Simulation summary

mixed H/Br-terminated Si(111), made from the one-H-per-top-Si-atom surface by replacing 0.9 H per nm² with Br, reaction H(surface) + HBr(g) → Br(surface) + H2(g), 1.15 nm² cell by RPBE//r2SCAN+rVV10 (remark: r2SCAN+rVV10 missed its lab check on metals) -> cumulative average reaction energy up to this coverage, starting from zero -0.69 eV
bare CoSi2(111), ending in a Si-Co-Si trilayer, C atom (in C2H3O; bonded to O and C, and to Co of the surface) of reacted acetic acid (split into C2H3O (on Co and Si) and OH (on Si)), coverage 0.91 per nm² by r2SCAN+rVV10 (remark: other products may be lower) -> bonded C–O distance 1.32 Å, bonded C–C distance 1.49 Å, C–Co bond length to the surface 1.87 Å, height h above the top non-H atom of the adsorbate-free slab 1.4 Å
interstitial Na in amorphous Ta50N32O18, relaxed from the largest voids, mean over sites by RPBE on r2SCAN geometries (remark: not checked against measurements; a learned potential made the glass; the glass settled further at some sites) -> heat of solution relative to bulk Na -0.50 eV
wurtzite gallium nitride (P6_3mc, hexagonal), fluorine-germanium pair (F_i–Ge_Ga), in its lowest form at each charge by DD-r2SCAN (remark: not checked against measurements) -> P_min (q = 0), lowest principal value of the elastic dipole tensor P_ij (P > 0 for expansion) 8.2 eV, second-largest principal component of the elastic dipole tensor for charge state 0 (positive if the defect expands the lattice) 8.2 eV, largest principal value of the elastic dipole tensor in charge state 0 (positive for lattice expansion) 8.7 eV
amorphous InGaZnO4 with a low mass density of 4.75 g cm⁻³, In atom (neighbours O at 2.10, 2.12, 2.16, 2.18 and 2.26 Å; nearest metal Zn at 2.88 Å; 2.52 Å from the defect) at an O vacancy (charge +1; the missing O was bonded to 3 In; nearest metals In at 2.1 Å, In at 2.3 Å, In at 2.5 Å, Ga at 3.2 Å and Zn at 3.6 Å) by LAK on r2SCAN geometries (remark: not checked against measurements; a learned potential made the glass; it may ionize in a larger cell; the isotropic part lacks core polarization; this form is never the stable one in HSE06) -> ¹¹⁵In isotropic hyperfine coupling constant 615 MHz, principal ¹¹⁵In hyperfine coupling constant of least magnitude 607 MHz, principal hyperfine parameter A_ii of ¹¹⁵In (second largest in magnitude) 608 MHz, A_max(¹¹⁵In) (hyperfine principal value of largest magnitude) 630 MHz
gas-phase ligand-exchange reaction SiBr4 + Zn(C2H5)2 → SiBr3CH2CH3 + Zn(C2H5)Br by CCSD(T)//ωB97X-D3(BJ) (remark: not checked against measurements) -> ΔH of reaction at 298 K -122.6 kJ mol⁻¹
a-SiO2 (4.1 OH/nm²), reaction [C4H10O2Si]H* + RuO4 → [C4H10O2Si]ORuO2(OH)* at a full inhibitor layer of butyltrihydroxysilane (bound by Si(nBu)(OH)3 + H* → SiC4H11O2* + H2O; 2.8 per nm²), less one molecule per cell,, 1.45 nm² cell, gas at 10 Pa by transition-state theory on rev-vdW-DF2//r2SCAN+rVV10 (remark: not checked against measurements; an unconfirmed saddle; one patch of a glass that a learned potential made; the slab has a lower form; with estimated vibrations) -> log10(net TOF / s⁻¹) at 150 °C, without competing reactions -6.4, log10(net TOF / s⁻¹) at 250 °C, without competing reactions -5.2, log10(net TOF / s⁻¹) at 350 °C, without competing reactions -4.4
LaF3(0001), ligand transfer F* + SiCl2(CH3)2 → Cl* + SiFCl(CH3)2, which hands Cl to a top La atom (originally bonded to 9 F), 1.33 nm² cell by r2SCAN+rVV10 (remark: other bonds change too) -> zero-point correction to the activation barrier from the adsorbed state 0.00 eV, ZPE(TS) − ZPE(separated reactants) 0.02 eV, reaction ZPE change, ΔZPE_rxn (separated products minus separated reactants) 0.01 eV